Formula	Theory	Remark	Ea relative to separately adsorbed reactants [eV]
the reaction RhCp(CO)2* + O* → Rh(CO)2* + cyclo[CH(O)CHCHCHCH]* on Rh(211)	rev-vdW-DF2	this method missed its lab check; a bond is so stretched that an adsorbate may be little more than its pieces; the barrier may be far too high, as the path may not begin at the reactant's lowest pose	1.86